{"compound": "dimerized Ge(100) (2×1) fully covered by OH/H pairs, one per dimer, with the OH groups in line along one side of the row", "system": "N atom (in C11H24HfN3; bonded to H, 2 C and Hf; donating an H bond to O) of reacted HfCp(NMe2)3 (turned into C11H24HfN3 (with H from the slab, on O)), at a coverage of 0.78/nm²", "method": "r²SCAN ΔSCF on r²SCAN+rVV10 geometries", "remark": "its lab check passed, but had no case like this; other products may be lower", "binding energy Eb of the nitrogen 1s level with respect to the vacuum level of the surface without adsorbates (calibrated to one measured line) [eV]": 404.26}